α-AlLuB₄, DFT-r2SCAN optimised structure, c0 < a0 < b0 by r²SCAN → mean Fermi velocity 7.94 ×10⁵ m/s
Ir₄YB₄ [P4₂/n, no. 86], cell and coordinates from the r²SCAN meta-GGA by LAK → mean Fermi velocity 3.81 ×10⁵ m/s